Simulation summary

* Mo4TaW4, film, in (100) orientation,, ~10 Å thick, indexed on the ordered crystal's axes: DFT-HSE06 theoretical electronic band gap 0.00 eV
* Hf2MoSi2Ta(110) surface [Pmc21], 9.7 Å thick film: DFT-HSE06 (remark: doubtful: it includes the strain energy of another functional's geometry) specific surface energy 3.09 J/m2